Calculated properties

1. sapphire (aluminum oxide), Cl–Ga defect pair (Cl_{O}–Ga_{Al}), charge +2, spin 1/2, about C1 symmetry, nucleus: Al with 5 O at 1.77 to 2.04 Å and 1 Cl at 2.27 Å, 2.01 Å from the atom with the most spin: HSE ²⁷Al C_Q 7.29 MHz, quadrupole asymmetry parameter 0.89, Voronoi spin population of the atom -0.005 electrons, atomic s spin population ρ_s (PAW sphere) -0.001 electrons, p contribution to the site's PAW-sphere spin magnetisation -0.002 electrons, N_d↑ − N_d↓ in the atom's PAW sphere -0.001 electrons
2. wurtzite AlN (P63mc), Ga on Al's site next to interstitial N, charge +2, spin 1/2, about C1 symmetry, nucleus: Al with 4 N at 1.83 to 2.00 Å, 2.48 Å from the atom with the most spin: DD-PBE0 on HSE06 geometries ²⁷Al C_Q 21.6 MHz, Voronoi spin population of the atom 0.020 electrons